Computed values

We ran r2SCAN+rVV10 on a free-standing (-111) film of 3 cation layers cut from monoclinic (P21/c) ZrO2 (with 4 H2O taken up on each face per 44 Å² cell) (remark: not checked against measurements) and found that its shear surface stress along the 6.76 Å cell edge (absolute value) is 0.04 N/m.